First-principles data

- C (Fd-3m, cubic), substitutional W, charge -1, spin 1/2, about D2d symmetry, nucleus: C with 4 C at 1.52 to 1.55 Å, 3.93 Å from the atom with the most spin, mean of 4 alike: DD-PBE0 on HSE06 geometries ¹³C isotropic hyperfine parameter a<sub>iso</sub> 4.22 MHz, b(¹³C) (where A∥ = a + 2b) 0.75 MHz, Voronoi atomic spin population ρ 0.005 electrons
- 4H-SiC, F-for-C substitution complexed with a vanadium-for-Si substitution, 4H polytype, charge 0, spin 1, on the hexagonal site of Si and the quasi-cubic site of C, about Cs symmetry, nucleus: C with 3 Si at 1.85 to 1.87 Å and 1 V at 2.01 Å, 2.01 Å from the atom with the most spin, mean of 2 alike: PBEsol on HSE06 geometries ¹³C isotropic hyperfine parameter a<sub>iso</sub> -11.3 MHz, b(¹³C) (where A∥ = a + 2b) 0.59 MHz, Voronoi atomic spin population ρ -0.003 electrons